Simulation summary

compound, space group, case, functional, remark, "change in the relaxed work of separation per Au atom (its segregation energy from the crystal to the new surface, negative if it embrittles) [eV]", relative change in the relaxed work of separation (from the pure crystal's) [%]
Ir, No. 225, "(111) cleavage through a layer of substitutional Au on Ir sites, gold sheet concentration 3.91/nm², equivalent to 1 in every 4 primitive planar cells, neutral supercell, split at an interlayer distance of 2.22 Å", RPBE on rescaled r²SCAN geometries, the same calculation in r2SCAN missed its lab check, -1.40, -20.7